Simulation summary

Calculations on thermal ALD of TiN on N/Ti-terminated TiN(100) using TiBr$_{4}$, NH$_{3}$ and H$_{2}$ in sequence (doses: 10 Pa for 2 s then 100 Pa for 10 s then 100 Pa for 10 s, with 5 s purges) with a mean-field microkinetic model on RPBE//rev-vdW-DF2 (worse than guessing on published processes) (remark: this model missed its lab check; the model lacks some of a nitride's states, so a lack of growth may be false; no growth of TiN; that may be false, as this functional puts deposition too far uphill) yield a net growth per cycle of nitrogen at a deposition temperature of 400 °C of 0.00 atoms/nm² and a net growth per cycle of titanium at a deposition temperature of 400 °C of 0.00 atoms/nm².